Calculated properties

Nb3P in I-4, (100) surface; r2SCAN meta-GGA; γ_surf: 2.40 J/m^2
Tl2PdAs2Se5 in C2/c, (201) surface; r2SCAN+rVV10 (remark: may be polar); γ_surf: 0.36 J/m^2
(1 1 2) Dy₅Ga₂Sn₉ surface in Immm; r2SCAN meta-GGA (remark: perhaps lowered by a distortion); γ_surf: 0.81 J/m^2
silicon(IV) oxide (SiO₂) in C2, (1 1 2̄) surface plane; r2SCAN meta-GGA (remark: may be polar); γ_surf: 1.42 J/m^2; vs lab value: SiO2 (amorphous): mean surface energy = 0.27 J/m² (surface enthalpy)